Calculated properties

Compound & Case & Theory & Ground-state Bader charge of As [e] & Bader charge difference Δq of As (defective minus pristine crystal) [e] \\
\hline
gallium monoarsenide & complex formed by an As vacancy and a Si atom occupying an As lattice site (V_As–Si_As), charge 0, atom: As with 4 Ga at 2.40 to 2.48 Å, 4.1 Å from the defect & r²SCAN & -0.66 & 0.01 \\